DFT results

Co2NiPd (P4/nmm) was studied in r2SCAN, where its volume-normalized absorption cross section of a small nanosphere in water (400–700 nm) equals 14 μm²/μm³ and its volume-normalized absorption cross section of a small nanosphere in water (700–1350 nm) equals 3.3 μm²/μm³.

rhombohedral Ta2CSb2 (R-3m) was studied in r²SCAN+rVV10, where its volume-normalized absorption cross section of a small nanosphere in water (400–700 nm) equals 13 μm²/μm³ and its volume-normalized absorption cross section of a small nanosphere in water (700–1350 nm) equals 4.6 μm²/μm³.